Computed values

## Cl/Si(001)-(2×1) surface, reaction AsH3(g) + Cl* → AsH2* + HCl(g) (exchange with a surface group; the two bonds swap partners) at a surface Si atom, simulation box cross-sectional area: 2.36 nm2
transition-state theory on HSE06-D3(BJ)//r²SCAN+rVV10 with a ωB97M-V cluster correction results
remark: not checked against measurements
log10 of the reaction rate per free site (s⁻¹) from the gas phase at 1 Torr and 400 °C: -6.0
log10 of the reaction rate per free site (s⁻¹) from the gas phase at 1 Torr and 600 °C: -3.9
log10 of the reaction rate per free site (s⁻¹) from the gas phase at 1 Torr and 800 °C: -2.6
log10 of the reaction rate per free site (s⁻¹) from the gas phase at 1 Torr and 1000 °C: -1.6

## hydroxylated (101) surface of α-cristobalite SiO2, 4.9 OH nm⁻², all single silanols, reaction O-SiH(NMe2)2* + H2O → O-SiH(NMe2)(OH)* + HNMe2 (co-reactant's ligand exchange; following O-H* + SiH(NMe2)3 → O-SiH(NMe2)2* + HNMe2; the grafted Si is bonded to one O of the surface), slab model with a 1.63 nm² lateral cell
transition-state theory on rev-vdW-DF2//r²SCAN+rVV10 results
remark: r2SCAN+rVV10 missed its lab check on barriers; a higher saddle may lie on the way
log10 of the reaction rate per free site in s⁻¹ from the gas at 1 Torr and 100 °C: -1.8
log10 of the reaction rate per free site in s⁻¹ from the gas at 1 Torr and 200 °C: -1.3
log10 of the reaction rate per free site in s⁻¹ from the gas at 1 Torr and 300 °C: -0.9
log10 of the reaction rate per free site in s⁻¹ from the gas at 1 Torr and 400 °C: -0.6
log₁₀ of the first-order rate constant for reaction from the adsorbed state, in s⁻¹, at 100 °C: 0.8
log₁₀ of the first-order rate constant for reaction from the adsorbed state, in s⁻¹, at 200 °C: 3.2